Simulation summary

Compound; Space group; System; Functional; Remark; A_iso(²⁵Mg) [MHz]; Axial component b of the ²⁵Mg hyperfine tensor (A∥ = A_iso + 2b) [MHz]
MgO; Fm-3m; Ga on Mg's site next to interstitial H, charge -1, spin 1/2, about C3v symmetry, nucleus: Mg with 1 H at 1.84 Å and 6 O at 2.11 to 2.25 Å, 2.88 Å from the atom with the most spin, mean of 3 alike; PBEsol on HSE06 geometries; "this charge is never the stable one; the isotropic part lacks core polarization"; -1.14; -0.40